Calculated properties

| Compound | Case | Method | Remark | Energy required to break the bond at T = 0 K [eV] |
|---|---|---|---|---|
| reaction CO(OH)2(g) → HOCO2(g) + H(g) | parent molecule: carbonic acid | ωB97M-V//ωB97X-D3(BJ) | not checked against measurements | 4.69 |
| homolytic cleavage of the Ti–S bond in gaseous TiS | - | ωB97M-V//ωB97X-D3(BJ) | not checked against measurements; a ground state's spin is unsure | 4.37 |
| reaction RuBr4(g) → RuBr3(g) + Br(g) | - | PBE0-D3(BJ)//ωB97X-D3(BJ) | not checked against measurements | 2.06 |
| gas-phase dissociation NbCl4(SMe) → NbCl4 + SMe | - | B2GP-PLYP-D3(BJ)//ωB97X-D3(BJ) | not checked against measurements | 2.30 |
| the gas-phase dissociation Hf(iPr)Cl3 → HfCl3 + iPr | - | r²SCAN-D4//ωB97X-D3(BJ) | not checked against measurements | 2.81 |
| Ru(CO)2(N2) + CO dissociation channel of the isolated Ru(CO)3(N2) molecule | - | PBE0-D3(BJ)//ωB97X-D3(BJ) | not checked against measurements | 1.80 |
| gas-phase dissociation SnH3(OSiMe3) → SnH3 + OSiMe3 | - | ωB97M-V//ωB97X-D3(BJ) | not checked against measurements | 4.03 |
| gas-phase dissociation AlMe(NHMe) → Al(NHMe) + CH3 | - | r²SCAN-D4//ωB97X-D3(BJ) | not checked against measurements | 1.80 |
| gas-phase dissociation GaCl2(SMe) → GaCl(SMe) + Cl | - | PBE0-D3(BJ)//ωB97X-D3(BJ) | not checked against measurements | 4.16 |
| homolytic cleavage of the Ba–I bond in gaseous BaI | - | r²SCAN-D4//ωB97X-D3(BJ) | not checked against measurements; the neutral has a lower form | 3.63 |
| reaction ZnCl2(CO)(g) → ZnCl(CO)(g) + Cl(g) | - | PBE0-D3(BJ)//ωB97X-D3(BJ) | not checked against measurements; a ligand is only loosely held, with no true bond | 4.41 |
| gas-phase dissociation SiMe3(CH2tBu) → SiMe3 + CH2tBu | - | B2GP-PLYP-D3(BJ)//ωB97X-D3(BJ) | not checked against measurements | 3.69 |